* pristine tungsten (110) substrate, surface W atom (bonded to 10 W, and to O and Cl of the adsorbate; 0.1 Å above the adsorbate-free surface's top heavy atom) beside the adsorbed product of the step MoO2Cl* → MoO2* + Cl* (earlier: MoO2Cl2 dissociates at its bond to Cl), coverage 0.88 per nm²: PBEsol ΔSCF on r²SCAN+rVV10 geometries (remark: its lab check passed, but had no case like this; the product may have lower forms) core-level W 4f7/2 binding energy (from the Fermi level, calibrated to one measured line) 31.65 eV, core-level W 4f7/2 binding-energy shift (relative to the substrate's own line) 0.26 eV